Calculated properties

Co1 Ni1 Ru1 Si6 in P3m1 / PET-OMat-S (machine-learned potential) / elastic constant C44: 47.49 GPa
Fe3CoPtNi in P4mm / MACE-MPA-0 (machine-learned potential) / elastic constant C44: 109.9 GPa / Poisson's ratio (Hill average): 0.324 / longitudinal speed of sound in a polycrystal: 5.143 km/s / transverse speed of sound in a polycrystal: 2.626 km/s / elastic Debye temperature: 377.2 K